DFT results

Formula; Space group; Case; Method; Result
Pd2 Sr1 Zn2(112) surface; I4/mmm, no. 139; -; r²SCAN; WF 3.49 eV
Fe1 S6 Ta3; P6322, no. 182; -; r²SCAN+U; bulk elastic modulus 86 GPa
Ag1 F5 Mn1; C2/c, no. 15; -; r²SCAN; ΔHf -2.26 eV per atom
β-InSe; -; Ti_Se center; the study of a defect (r²SCAN+rVV10, along one configuration coordinate); "full width at half maximum of the defect emission at 300 K 0.44 eV; HR factor of the defect 82.9"
TaGeAs; P4/nmm; -; r²SCAN+rVV10; "G 108 GPa; E 266 GPa"
Ga6 Mn2 Zr3(010) surface; Pmmn, no. 59; -; r²SCAN; surface energy γ 1.60 J/m²
Bi2 Ca1 Te4; R-3m, no. 166; -; r²SCAN+rVV10; V/N 34.5 Å^3/atom
SrRu2P2; I4/mmm; -; r²SCAN; net magnetization 0.00 Bohr magnetons per atom
Ni11 O13 Zn2; Immm, no. 71; V_O× center; r²SCAN+U; total magnetic moment change ΔM upon vacancy formation 0.00 μ_B
ThIr2Si2; P4/nmm; (100) surface; r²SCAN; surface energy γ 1.81 J/m²
Ag1 Ca1 O2; C2/m, no. 12; -; HSE; "calculated Eg^dir 0.84 eV; calculated electronic band gap Eg with SOC included 0.56 eV"
F6 Na1 V1; C2/m, no. 12; -; r²SCAN; V/N 15.6 Å^3/atom